HfSiO4 (No. 141), P(Si) defect, charge 0, spin 1/2, about C2 symmetry, nucleus: Hf with 8 O at 2.11 to 2.27 Å, 3.5 Å from the atom with the most spin, mean of 2 alike by HSE (remark: this charge is never the stable one; the isotropic part lacks core polarization) => ¹⁷⁷Hf HFC principal value A_ii (lowest in magnitude) -5.93 MHz, hafnium-177 hyperfine interaction tensor eigenvalue with the middle absolute value -6.87 MHz, largest-magnitude principal value of the ¹⁷⁷Hf hyperfine tensor -6.88 MHz
monoclinic HfO2 (P21/c), interstitial Ru, charge -1, spin 1/2, about C1 symmetry, nucleus: Hf with 7 O at 2.04 to 2.24 Å, 4.48 Å from the atom with the most spin by HSE (remark: hardly checked against measurements for such a metal; this charge is never the stable one; the isotropic part lacks core polarization) => ¹⁷⁷Hf HFC principal value A_ii (lowest in magnitude) 19.9 MHz, hafnium-177 hyperfine interaction tensor eigenvalue with the middle absolute value 20.1 MHz, largest-magnitude principal value of the ¹⁷⁷Hf hyperfine tensor 25.4 MHz
ordered Hf0.5Zr0.5O2 (No. 7), V(O)-V(O) complex, polar orthorhombic phase, Hf and Zr in alternate (001) planes, charge -1, spin 1/2, on the O site with 2 Hf and 2 Zr at a mean 2.19 Å and the O site with 2 Hf and 2 Zr at a mean 2.19 Å, about C1 symmetry, nucleus: Hf with 5 O at 2.03 to 2.21 Å, 3.31 Å from the atom with the most spin by HSE (remark: hardly checked against measurements for such a metal; this charge is never the stable one; the isotropic part lacks core polarization) => ¹⁷⁷Hf HFC principal value A_ii (lowest in magnitude) 65.3 MHz, hafnium-177 hyperfine interaction tensor eigenvalue with the middle absolute value 67.1 MHz, largest-magnitude principal value of the ¹⁷⁷Hf hyperfine tensor 81.3 MHz